Simulation summary

formula & case & functional & remark & isotropic ⁴⁷Ti hyperfine coupling a [MHz] & axial ⁴⁷Ti hyperfine coupling b (A∥ = a + 2b) [MHz] \\
\hline
rutile (titanium dioxide) & vanadium substitutional on Ti, charge -1, spin 1, about D2h symmetry, nucleus: Ti with 6 O at 1.89 to 2.00 Å, 2.92 Å from the atom with the most spin, mean of 2 alike & PBEsol on HSE06 geometries & hardly checked against measurements for such a metal & -0.76 & 0.00 \\